Calculated properties

Experiment gives bulk HfSe2 (CdI2 type, P-3m1) a band gap of 1.13 eV (indirect, optical absorption). With GGA-PBE, we obtain for a sheet of 1T-HfSe2 (space group P-3m1) (1 layer) a computed electronic band gap of 0.59 eV.

With HSE, we obtain for the (010) surface of monoclinic Sn2Ge3SeTe4 (space group Cm) (4.2-Å-thick slab) (remark: doubtful: the k-mesh, or the interpolation on it, may be too coarse) a computed electronic band gap of 1.12 eV.

Calculations on the (001) surface of Hf2TaC3 (space group Immm) (14.5 Å film) with GGA-PBEsol yield a computed electronic band gap of 0.00 eV.

As measured, bulk GeO2 (rutile, P42/mnm) has a band gap of 4.68 eV. Calculations on the (100) surface of rutile GeO2 (space group P42/mnm) (20.1-Å-thick slab) with HSE06@PBE yield a computed electronic band gap of 3.22 eV.

With r²SCAN, we obtain for tetragonal SiGe5N8 (space group I-4) a computed electronic band gap of 2.79 eV.

With GGA-PBEsol, we obtain for the (001) surface of orthorhombic WGeSi (space group Cmcm) (9.2-Å-thick slab) a computed electronic band gap of 0.00 eV.

With HSE06@PBE, we obtain for the (001) surface of monoclinic GeSiO4 (space group P21) (21.1-Å-thick slab) a computed electronic band gap of 4.89 eV.

Calculations on ZrSnS4 (space group P2/m) with PBE+D3(BJ) yield a computed electronic band gap of 0.00 eV.